Calculated properties

With GGA-PBEsol, we obtain for Hf₃Si₃N₈ in No. 6 an average nearest-neighbor distance at the 4-coordinate Hf site of 2.006 angstrom.